Within DFT-HSE06, tetragonal Pd$_{10}$AlGaAs$_2$ (I4/mmm) is found to have an elastic constant C33 of 250.0 GPa, an elastic constant C44 of 80.22 GPa, a Poisson's ratio (Hill average) of 0.320, a longitudinal speed of sound in a polycrystal of 5.068 km/s, a transverse speed of sound in a polycrystal of 2.605 km/s and an elastic Debye temperature of 350.0 K.
tetragonal Ca$_5$PdAg$_4$ (P4/mmm) was studied in DFT-HSE06, where its elastic constant C33 equals 55.62 GPa, its elastic constant C44 equals 20.80 GPa, its Poisson's ratio (Hill average) equals 0.291, its longitudinal speed of sound in a polycrystal equals 3.627 km/s, its transverse speed of sound in a polycrystal equals 1.969 km/s and its elastic Debye temperature equals 222.2 K.
Within DFT-HSE06, SiGe (P63mc) is found to have an elastic constant C33 of 192.7 GPa, an elastic constant C44 of 55.02 GPa, a Poisson's ratio (Hill average) of 0.202, a Vickers hardness (empirical estimate) of 9.576 GPa, a longitudinal speed of sound in a polycrystal of 6.590 km/s and a transverse speed of sound in a polycrystal of 4.025 km/s.
tetragonal ordered Mg$_{0.4}$Cd$_{0.6}$S (I$\bar{4}$m2) (in the unit cell of Mg$_2$Cd$_3$Se$_5$) was studied in DFT-PBEsol, where its elastic constant C33 equals 46.79 GPa, its elastic constant C44 equals 26.13 GPa, its Poisson's ratio (Hill average) equals 0.237, its longitudinal speed of sound in a polycrystal equals 4.153 km/s, its transverse speed of sound in a polycrystal equals 2.439 km/s and its elastic Debye temperature equals 267.3 K.
Within DFT-r2SCAN, tetragonal Mg$_2$Zr$_2$Sc (I4/mmm) is found to have an elastic constant C33 of 85.42 GPa, an elastic constant C44 of 55.46 GPa, a Poisson's ratio (Hill average) of 0.274, a longitudinal speed of sound in a polycrystal of 5.209 km/s, a transverse speed of sound in a polycrystal of 2.907 km/s and an elastic Debye temperature of 339.8 K.
Within DFT-PBEsol, tetragonal Mo$_2$Co (I4/mcm) is found to have an elastic constant C33 of 469.8 GPa, an elastic constant C44 of 135.0 GPa, a Poisson's ratio (Hill average) of 0.316, a longitudinal speed of sound in a polycrystal of 6.600 km/s, a transverse speed of sound in a polycrystal of 3.421 km/s and an elastic Debye temperature of 477.4 K.
Within DFT-HSE06, hexagonal V$_2$MoTiN$_4$ (P$\bar{6}$m2) is found to have an elastic constant C33 of 820.0 GPa, an elastic constant C44 of 243.2 GPa, a Poisson's ratio (Hill average) of 0.242, a longitudinal speed of sound in a polycrystal of 9.644 km/s, a transverse speed of sound in a polycrystal of 5.627 km/s and an elastic Debye temperature of 891.6 K.
Nb3WAl2C2 (P3m1) was studied in DFT-PBEsol, where its elastic constant C33 equals 313.3 GPa, its elastic constant C44 equals 154.7 GPa, its Poisson's ratio (Hill average) equals 0.233, its longitudinal speed of sound in a polycrystal equals 6.693 km/s, its transverse speed of sound in a polycrystal equals 3.951 km/s and its elastic Debye temperature equals 540.8 K.
Within DFT-PBEsol, rhombohedral MgTi$_3$Ni$_4$ (R$\bar{3}$m) is found to have an elastic constant C33 of 208.1 GPa, an elastic constant C44 of 51.55 GPa, a Poisson's ratio (Hill average) of 0.336, a longitudinal speed of sound in a polycrystal of 5.912 km/s, a transverse speed of sound in a polycrystal of 2.941 km/s and an elastic Debye temperature of 415.0 K.
tetragonal Ni$_5$TlP (P4/mmm) was studied in DFT-PBEsol, where its elastic constant C33 equals 286.8 GPa, its elastic constant C44 equals 70.98 GPa, its Poisson's ratio (Hill average) equals 0.325, its longitudinal speed of sound in a polycrystal equals 5.323 km/s, its transverse speed of sound in a polycrystal equals 2.712 km/s and its elastic Debye temperature equals 392.1 K.
Within DFT-r2SCAN, Ta2W3 (I4/mmm) is found to have an elastic constant C33 of 434.4 GPa, an elastic constant C44 of 94.04 GPa, a Poisson's ratio (Hill average) of 0.326, a longitudinal speed of sound in a polycrystal of 4.753 km/s, a transverse speed of sound in a polycrystal of 2.416 km/s and an elastic Debye temperature of 315.9 K. Experimentally, Ta0.40W0.60 (alloy, A2 (bcc), Im-3m) has a Debye temperature of 317 K (calorimetric, low-temperature limit).
trigonal Mg$_3$Cd$_3$Se$_2$Te$_4$ (P3m1) was studied in DFT-PBEsol, where its elastic constant C33 equals 63.49 GPa, its elastic constant C44 equals 11.68 GPa, its Poisson's ratio (Hill average) equals 0.353, its longitudinal speed of sound in a polycrystal equals 3.521 km/s, its transverse speed of sound in a polycrystal equals 1.679 km/s and its elastic Debye temperature equals 178.2 K.
Within DFT-PBEsol, hexagonal W$_3$Co$_2$Al$_3$ (P$\bar{6}$2m) (in the unit cell of Ti$_3$Co$_2$Al$_3$) is found to have an elastic constant C33 of 235.1 GPa, an elastic constant C44 of 82.40 GPa, a Poisson's ratio (Hill average) of 0.362, a longitudinal speed of sound in a polycrystal of 5.075 km/s, a transverse speed of sound in a polycrystal of 2.362 km/s and an elastic Debye temperature of 326.3 K.
tetragonal Sr$_2$ZrO$_2$Se$_2$ (I4/mmm) was studied in DFT-HSE06, where its elastic constant C33 equals 89.52 GPa, its elastic constant C44 equals 32.40 GPa, its Poisson's ratio (Hill average) equals 0.225, its longitudinal speed of sound in a polycrystal equals 5.161 km/s, its transverse speed of sound in a polycrystal equals 3.073 km/s and its elastic Debye temperature equals 370.0 K.
tetragonal Lu$_4$FeZn$_3$ (P4/mmm) (in the unit cell of Sc$_4$FeZn$_3$) was studied in DFT-PBEsol, where its elastic constant C33 equals 155.9 GPa, its elastic constant C44 equals 71.42 GPa, its Poisson's ratio (Hill average) equals 0.331, its longitudinal speed of sound in a polycrystal equals 4.096 km/s, its transverse speed of sound in a polycrystal equals 2.059 km/s and its elastic Debye temperature equals 267.0 K.
Within DFT-PBEsol, ζ-Ta$_4$C$_3$ is found to have an elastic constant C33 of 545.0 GPa, an elastic constant C44 of 171.6 GPa, a Poisson's ratio (Hill average) of 0.249, a longitudinal speed of sound in a polycrystal of 6.065 km/s, a transverse speed of sound in a polycrystal of 3.507 km/s and an elastic Debye temperature of 504.9 K.
tetragonal W$_3$Pt$_2$Ni (P4/mmm) was studied in DFT (LDA), where its elastic constant C33 equals 522.4 GPa, its elastic constant C44 equals 206.9 GPa, its Poisson's ratio (Hill average) equals 0.292, its longitudinal speed of sound in a polycrystal equals 5.324 km/s, its transverse speed of sound in a polycrystal equals 2.884 km/s and its elastic Debye temperature equals 396.7 K.
Within vdW-DF-cx, KLaSn2O6 (P4/mmm) is found to have an elastic constant C33 of 290.1 GPa, an elastic constant C44 of 69.08 GPa, a Poisson's ratio (Hill average) of 0.261, a longitudinal speed of sound in a polycrystal of 6.519 km/s, a transverse speed of sound in a polycrystal of 3.710 km/s and an elastic Debye temperature of 511.2 K.
Within DFT (LDA), Rb4PtAs2 (R-3m) is found to have an elastic constant C33 of 42.03 GPa, an elastic constant C44 of 6.75 GPa, a Poisson's ratio (Hill average) of 0.333, a longitudinal speed of sound in a polycrystal of 2.699 km/s, a transverse speed of sound in a polycrystal of 1.351 km/s and an elastic Debye temperature of 136.8 K.
tetragonal CdAl$_2$O$_4$ (P$\bar{4}$2m) was studied in DFT-PBEsol, where its elastic constant C33 equals 171.3 GPa, its elastic constant C44 equals 33.68 GPa and its Poisson's ratio (Hill average) equals 0.346.
Within DFT-PBEsol, tetragonal Hf$_2$Zr$_2$O (P4/mmm) is found to have an elastic constant C33 of 220.3 GPa, an elastic constant C44 of 88.33 GPa, a Poisson's ratio (Hill average) of 0.276, a longitudinal speed of sound in a polycrystal of 4.856 km/s, a transverse speed of sound in a polycrystal of 2.699 km/s and an elastic Debye temperature of 342.2 K.
rhombohedral K$_5$CuP$_2$ (R$\bar{3}$m) was studied in DFT-PBEsol, where its elastic constant C33 equals 55.70 GPa, its elastic constant C44 equals 3.81 GPa, its Poisson's ratio (Hill average) equals 0.323, its longitudinal speed of sound in a polycrystal equals 3.733 km/s, its transverse speed of sound in a polycrystal equals 1.911 km/s and its elastic Debye temperature equals 209.0 K.
Within HSEsol, hexagonal BaAu$_3$Cu$_2$ (P6/mmm) (in the unit cell of BaPt$_3$Cu$_2$) is found to have an elastic constant C33 of 231.2 GPa, an elastic constant C44 of 48.02 GPa, a Poisson's ratio (Hill average) of 0.350, a longitudinal speed of sound in a polycrystal of 4.102 km/s, a transverse speed of sound in a polycrystal of 1.970 km/s and an elastic Debye temperature of 253.6 K.
Within DFT-r2SCAN, trigonal Mg$_2$Y$_3$Al (P$\bar{3}$m1) is found to have an elastic constant C33 of 125.7 GPa, an elastic constant C44 of 30.20 GPa, a Poisson's ratio (Hill average) of 0.223, a longitudinal speed of sound in a polycrystal of 5.205 km/s, a transverse speed of sound in a polycrystal of 3.109 km/s and an elastic Debye temperature of 346.0 K.
Within DFT-r2SCAN, tetragonal AgGaGeSe$_4$ (I$\bar{4}$) is found to have an elastic constant C33 of 53.46 GPa, an elastic constant C44 of 27.40 GPa, a Poisson's ratio (Hill average) of 0.277, a longitudinal speed of sound in a polycrystal of 3.400 km/s, a transverse speed of sound in a polycrystal of 1.890 km/s and an elastic Debye temperature of 213.0 K.
Within DFT-r2SCAN, LaNb2Al4 (I4/mmm) is found to have an elastic constant C33 of 154.4 GPa, an elastic constant C44 of 46.10 GPa, a Poisson's ratio (Hill average) of 0.266, a longitudinal speed of sound in a polycrystal of 5.876 km/s, a transverse speed of sound in a polycrystal of 3.321 km/s and an elastic Debye temperature of 409.2 K.
Within GFN1-xTB (tight binding), hexagonal W$_3$TaS$_8$ (P$\bar{6}$m2) is found to have an elastic constant C33 of 85.65 GPa, an elastic constant C44 of 7.86 GPa and a Poisson's ratio (Hill average) of 0.290.
hexagonal LuPo (P6$_3$/mmc) was studied in WC, where its elastic constant C33 equals 98.55 GPa, its elastic constant C44 equals 31.57 GPa, its Poisson's ratio (Hill average) equals 0.301, its longitudinal speed of sound in a polycrystal equals 2.964 km/s, its transverse speed of sound in a polycrystal equals 1.581 km/s and its elastic Debye temperature equals 170.1 K.
Within DFT-r2SCAN, tetragonal Y$_6$In$_3$O$_2$ (I4/mmm) is found to have an elastic constant C33 of 109.2 GPa, an elastic constant C44 of 29.37 GPa, a Poisson's ratio (Hill average) of 0.287, a longitudinal speed of sound in a polycrystal of 4.566 km/s, a transverse speed of sound in a polycrystal of 2.496 km/s and an elastic Debye temperature of 284.9 K.
Within DFT-PBEsol, rutile WO$_2$ is found to have an elastic constant C33 of 541.1 GPa, an elastic constant C44 of 154.3 GPa and a Poisson's ratio (Hill average) of 0.286.
Within DFT-r2SCAN, tetragonal Cs$_3$NbO$_8$ (I$\bar{4}$2m) is found to have an elastic constant C33 of 43.98 GPa, an elastic constant C44 of 8.61 GPa, a Poisson's ratio (Hill average) of 0.325, a longitudinal speed of sound in a polycrystal of 3.228 km/s, a transverse speed of sound in a polycrystal of 1.643 km/s and an elastic Debye temperature of 205.1 K.
ZrPt5Cu2 (I4/mmm) was studied in DFT-r2SCAN, where its elastic constant C33 equals 260.3 GPa, its elastic constant C44 equals 117.3 GPa, its Poisson's ratio (Hill average) equals 0.337, its longitudinal speed of sound in a polycrystal equals 4.470 km/s, its transverse speed of sound in a polycrystal equals 2.218 km/s and its elastic Debye temperature equals 301.4 K.